DFT results

PrCo2Ga6 (P4/mmm, no. 123) by r²SCAN => cell volume per atom 16.1 Å³ per atom
FrGaF4 (P4/nmm) by r²SCAN => magnetization M 0.00 μB per atom
Y2In (P63/mmc, no. 194), (10-12) slab by GGA-PBE => specific surface energy 1.05 J/m^2
BaMg2Sb2 (P-3m1, no. 164) by HSE => calculated bandgap 1.37 eV
B1 ScN by GGA-PBE => crystal density 4.27 g/cm³, ΔE vs. competing phases -238 meV/atom, atomisation energy per atom 6.60 eV/atom, total density of states (TDOS) at E_F 0.01 per eV per atom [measured: density = 4.34 g/cm³ (NaCl type, 298 K), cohesive energy = 6.7 eV per atom (rock-salt)]
Ba in 4 nm of Ga22In14N36 by VASP (HSE06 on PBE+U geometries) => E_t − E_v 1.104 eV, decimal logarithm of the non-radiative Shockley–Read–Hall lifetime -9.39 s, internal quantum efficiency at 1000 A/cm² 2.76 %
K6CuBiO2 (Cmmm, no. 65) by r2SCAN+rVV10 => magnetization M 0.00 μB per atom
Zr5Ga2Si (I4/mcm, no. 140) by r²SCAN => ΔE_f -0.62 eV/atom
BaCdI4 (P4/nbm) by HSE06+D3 => magnetization M 0.00 μB per atom
LuAlO3 perovskite by r2SCAN+rVV10 => ΔE_f -3.68 eV/atom
Ni10Pd2Sn3Te2 (I4mm) by r²SCAN => cell volume per atom 14.6 Å³ per atom
WS2 with 25% MoS2, doped with 10^20.62 cm⁻³ Nb, grown at 800 °C with anion share 1 and 10^−4 bar of hydrogen, annealed at 675 °C by our DFT code (r2SCAN) (remark: hydrogen from H2 or its compound with the anion, whichever gives it the lower chemical potential) => log₁₀ of the hole density in cm⁻³ 20.62, dopant chemical potential relative to saturation 0.0981 eV